{"compound": "a-InGaZnO4 (cooling rate 3 K/ps)", "system": "O atom (neighbours Ga at 1.85 Å (which has 4 O), In at 2.13 Å (6 O), In at 2.25 Å (5 O); 2.73 Å from the defect) at an O vacancy (charge +1; the missing O was bonded to 3 In; nearest metals In at 1.8 Å, In at 2.3 Å, In at 2.4 Å, Ga at 2.9 Å and Ga at 3.5 Å)", "method": "LAK on r²SCAN geometries", "remark": "a learned potential made the glass; it may ionize in a larger cell; this form is never the stable one in HSE06", "s-orbital spin population in the atom's PAW sphere [electrons]": 0.009, "p-projected spin density integrated over the atomic PAW sphere [electrons]": 0.056}